Computed values

formula & symmetry & system & method & result \\
\hline
2H-WSe2 & P63/mmc & -2.25% biaxial strain in the (0001) plane & rev-vdW-DF2 & strain energy Es 15.44 meV atom⁻¹; average in-plane stress (tensile positive) -5.442 GPa \\
AgCd2FeTe4 & Cm & +2% biaxial strain parallel to (001) & SevenNet-l3i5 (machine-learned potential) & strain energy Es 3.121 meV atom⁻¹; average in-plane stress (tensile positive) 0.756 GPa \\
HT-LiCoO2 & - & +4.5% strain applied along the [0001] axis & revPBE & strain energy Es 9.566 meV atom⁻¹; uniaxial stress (tension positive) 8.318 GPa \\
AgO4I & I-42m & -1% biaxial strain in the (001) plane & PBE+D3(BJ) & strain energy Es 0.833 meV atom⁻¹; average in-plane stress (tensile positive) -0.724 GPa \\
Sr3MgPtO6 & R-3c & -0.8% strain applied along the [1-100] axis & DFT (PBE) & strain energy Es 0.486 meV atom⁻¹; uniaxial stress (tension positive) -1.213 GPa \\
TiNbN2 & P4/mmm & +3% shear, axes [110] and [001] & PET-MAD-S 1.6 (machine-learned potential) & strain energy Es 2.118 meV atom⁻¹; shear stress σs 2.142 GPa \\
WMoS4 & P-6m2 & under biaxial strain of +2.4% in the (0001) plane, other dimensions fixed & MACE-MPA-0+D3(BJ) (machine-learned potential) & strain energy Es 20.76 meV atom⁻¹; average in-plane stress (tensile positive) 7.281 GPa \\
Fe3CoNi8 & Pmmm & -1.5% biaxial strain parallel to (100) & EAM (force field) & strain energy Es 2.562 meV atom⁻¹; average in-plane stress (tensile positive) -2.595 GPa \\